Calculated properties

formula; theory; remark; result
amorphous In–Ge–Te (19 at.% In, 21 at.% Ge and 60 at.% Te); r2SCAN+rVV10; a learned potential made the glass; "material density 5.613 g/cm3; elastic modulus (E) 25.367 GPa; average CN 3.063; mean bond distance 2.803 Å; energy of formation -0.122 eV per atom"
amorphous zinc gallium indium oxide (Zn0.63Ga0.2In0.17O1.185); r2SCAN+rVV10; a learned potential made the glass; "material density 5.723 g/cm3; elastic modulus (E) 94.098 GPa; mean cationic coordination number ⟨CN⟩ 4.410; mean bond distance 1.996 Å; energy of formation -1.684 eV per atom"
amorphous Zr0.75Al0.18Ta0.07Ox; r2SCAN+rVV10; a learned potential made the glass; "material density 5.435 g/cm3; elastic modulus (E) 133.250 GPa; mean cationic coordination number ⟨CN⟩ 6.178; mean bond distance 2.084 Å; energy of formation -3.529 eV per atom"
amorphous Mg38Al31Si31 oxide; r2SCAN+rVV10; a learned potential made the glass; material density 2.84 g/cm3